Computed values

HfSn₂PtS₈ (P3m1) / DFT (r2SCAN) / mean electron mass 0.59 m_e